transition-state theory on r2SCAN-D4//PBE0-D3(BJ) predicts that the gas-phase reaction ZrCl3(OtBu) → ZrCl3(OH) + Me2C=CH2 (remark: not checked against measurements) has a log10 of the high-pressure-limit rate constant in s⁻¹ at 300 °C of -2.3 and a log10 of the high-pressure-limit rate constant in s⁻¹ at 400 °C of 0.2.
transition-state theory on ωB97M-V//PBE0-D3(BJ) gives the gas-phase reaction Hf(NEtMe)(OMe)3 → HfH(OMe)3 + MeN=CHMe (remark: not checked against measurements; the saddle lies below the separated products) a log10 of the high-pressure-limit rate constant in s⁻¹ at 300 °C of -2.4 and a log10 of the high-pressure-limit rate constant in s⁻¹ at 400 °C of 0.0.